LuLa3O4Cl4 in I4mm; SevenNet-l3i5 (machine-learned potential) (remark: doubtful: the cell and its end members may not have kept one structure); ΔE_mix vs. P4/nmm LaOCl and P4/nmm LuOCl 16.03 meV per atom